Computed values

Calculations on the neutral Se_S defect (next to 2 Mo and 1 Nb) in triclinic MoNbS2Se2 (space group P-1) (24 atoms per supercell, pure elements as reference) with PET-OMat-S (machine-learned potential) (remark: doubtful: it includes the strain energy of another functional's geometry) yield a formation energy of 0.33 eV.
Calculations on Sb substituting for Ge in HfTa2Ge2 (space group P4/mbm) (1 in 12) with GGA-PBEsol yield a density of electronic states g(E) within roughly 0.4 eV on either side of the Fermi level of 0.421 states/eV per atom.
With MACE-MPA-0 (machine-learned potential), we obtain for tetragonal AlRu3Ti2 (space group P4/mmm) an E_form of -0.79 eV/atom.
Calculations on the (010) orthorhombic PtTa5 surface (space group Cmmm) (film thickness 13.5 Å) with HSE06 yield a calculated bandgap energy of 0.00 eV.
Calculations on a neutral I-on-Ge antisite in CsGeBrI2 (space group P1) (30-atom cell, from the pure elements) with LDA (remark: doubtful: it includes the strain energy of another functional's geometry) yield a formation energy of 0.89 eV.
With TM, we obtain for the neutral V_Ni defect (next to 8 Al) in tetragonal Al6IrNi3Pt2 (space group P4mm) (48 atoms per supercell, pure elements as reference) (remark: doubtful: it includes the strain energy of another functional's geometry) a formation energy of 1.38 eV.
Calculations on monoclinic Pb5S3Se2 (space group C2/m) with PET-OMat-S (machine-learned potential) yield a compression modulus of 49 GPa.
With GGA-PBEsol, we obtain for the (11-20) trigonal O6Ta2V surface (space group P-31m) (film thickness 5.2 Å) a net magnetization of 0.33 μB/atom.
Calculations on the (100) tetragonal MgO2Zn surface (space group P4/nmm) (film thickness 6.0 Å) with r²SCAN yield an electron affinity (EA) of 3.55 eV.
Calculations on Nb substituting for Ti in TiWSi (space group Pnma) (1 in 8) with HSE06 yield a substitution energy of 0.38 eV.
Calculations on a neutral Ni vacancy (12-fold site) in ZrNi5As (space group P4/mmm) (28-atom cell) with optB86b-vdW yield a density of electronic states g(E) within roughly 0.4 eV on either side of the Fermi level of 0.473 states/eV per atom.
With r2SCAN+rVV10, we obtain for the (100) surface of orthorhombic LuFeO3 (space group Pnma) (8.3 Å film) (remark: doubtful: it includes the strain energy of another functional's geometry) a specific surface energy of 1.59 J/m^2.
With vdW-DF3-opt2, we obtain for the Bi_Ge defect (site 2 of 9) in monoclinic Ge9Si5Sn2 (space group Cm) (1/27 substitution) (remark: doubtful: it includes the strain energy of another functional's geometry) a substitution energy of 1.48 eV.
Calculations on tetragonal Cu4Ni4Pd (space group I4/mmm) with HSE06 (remark: doubtful: it includes the strain energy of another functional's geometry) yield an E_form of 0.01 eV/atom.
With HISS, we obtain for the (110) tetragonal Al4Ni5Zr surface (space group P4/mmm) (film thickness 8.2 Å) an E_vac − E_F of 4.41 eV.
With LDA, we obtain for the P_O defect (4-fold site) in orthorhombic LaO3Sc (space group Pnma) (1/24 substitution) (remark: doubtful: it includes the strain energy of another functional's geometry) a substitution energy of 8.30 eV.